HSE06 predicts that Y3In3TiSe8 [No. 166] has a theoretical band gap in the presence of spin-orbit coupling of 0.00 eV.